| Compound | System | Method | Remark | Result |
|---|---|---|---|---|
| an O vacancy in amorphous In-Ga-Zn oxide (In:Ga:Zn = 1:4:1) | - | DFT (r2SCAN) | a learned potential made the glass; probably too shallow; leaves out levels buried in the valence band; some of its traps are shallow in r2SCAN, and may ionise in a larger cell | standard deviation over sites of the occupied Kohn-Sham defect level, charge 0 0.34 eV |
| SiO2 (amorphous, 4.1 surface OH per nm²) | Mo atom (in C8H18MoN2; bonded to 2 N, and to 2 O of the surface) of the adsorbed product of the step O-H* + O-Mo(NtBu)2(NMe2)* → (O)2Mo(NtBu)2* + HNMe2 (earlier: Mo(NtBu)2(NMe2)2 binds at O-H and loses NMe2 as HNMe2), coverage 0.69 per nm² | HSE06 ΔSCF on r²SCAN+rVV10 geometries | its lab check passed, but had no case like this; one small patch, and a learned potential made the glass; the surface is metastable, as it has a lower form; its calibration, in a metal, may not carry over; the product may have lower forms; less sure for a transition metal in a compound | Mo 3d5/2 XPS peak position on a binding-energy scale zeroed at the adsorbate-free surface's vacuum level and calibrated with one measured line 237.40 eV |
| α-alumina | vacancy–C complex (V_O–C_Al), charge +3, C1 symmetry, local vibrational mode: the 2nd highest of 3 | DFT (r2SCAN) | its lab check passed, but had no case like this | ¹²C→¹³C isotope shift of the harmonic frequency for the defect's C atom -41.5 cm⁻¹ |
| vacant O site in amorphous Ga–Zn oxide (Ga:Zn = 2:1) | 168-atom sample no. 7 | HSE06 + transition-state theory with r²SCAN prefactors | a learned potential made the glass; not checked against measurements; corrected for the glass's own relaxation | common logarithm of the defect's effective diffusion coefficient in cm² s⁻¹, 100 °C, EF = EC, trapping at charge 0 included -25.3; common logarithm of the defect's effective diffusion coefficient in cm² s⁻¹, 200 °C, EF = EC, trapping at charge 0 included -20.3; common logarithm of the defect's effective diffusion coefficient in cm² s⁻¹, 300 °C, EF = EC, trapping at charge 0 included -17.1; common logarithm of the defect's effective diffusion coefficient in cm² s⁻¹, 400 °C, EF = EC, trapping at charge 0 included -14.8 |